- PaPtSe (P4/nmm, #129): r2SCAN+rVV10 volume 21.4 Å³ per atom